{"compound": "diamond cubic Si", "space_group": "Fd-3m", "system": "Pt on Si's site next to interstitial Li, charge 0, spin 1/2, about C1 symmetry, nucleus: Si with 1 Pt at 2.35 Å, 3 Si at 2.35 to 2.39 Å and 1 Li at 2.66 Å, 2.35 Å from the atom with the most spin", "method": "HSE", "remark": "the ground state is unsure; the isotropic part lacks core polarization", "weakest principal silicon-29 hyperfine coupling [MHz]": -54.9, "middle principal silicon-29 HFC value by magnitude [MHz]": -56.3, "silicon-29 hyperfine interaction along the principal axis of strongest coupling [MHz]": -100}
{"compound": "low quartz (SiO2)", "system": "K_i center, charge 0, spin 1/2, about C1 symmetry, nucleus: Si with 4 O at 1.68 to 1.75 Å, with the most spin", "method": "HSE", "remark": "this charge is never the stable one; the isotropic part lacks core polarization", "weakest principal silicon-29 hyperfine coupling [MHz]": -1119, "middle principal silicon-29 HFC value by magnitude [MHz]": -1128, "silicon-29 hyperfine interaction along the principal axis of strongest coupling [MHz]": -1254}
{"compound": "4H-SiC", "space_group": "P63mc", "system": "Mg on Si's site next to Si on C's site, 4H polytype, charge +1, spin 1/2, on the hexagonal site of Si and the quasi-cubic site of C, about Cs symmetry, nucleus: Si with 4 C at 1.88 to 1.89 Å, 5.0 Å from the atom with the most spin, mean of 2 alike", "method": "HSE", "remark": "this charge is never the stable one; the isotropic part lacks core polarization", "weakest principal silicon-29 hyperfine coupling [MHz]": -11.9, "middle principal silicon-29 HFC value by magnitude [MHz]": -12.5, "silicon-29 hyperfine interaction along the principal axis of strongest coupling [MHz]": -19.5}
{"compound": "β-Si3N4", "space_group": "P63/m", "system": "interstitial Rh, charge 0, spin 1/2, about C1 symmetry, nucleus: Si with 4 N at 1.73 to 1.75 Å, 2.72 Å from the atom with the most spin", "method": "HSE", "remark": "the isotropic part lacks core polarization", "weakest principal silicon-29 hyperfine coupling [MHz]": 1.19, "middle principal silicon-29 HFC value by magnitude [MHz]": 2.44, "silicon-29 hyperfine interaction along the principal axis of strongest coupling [MHz]": 2.70}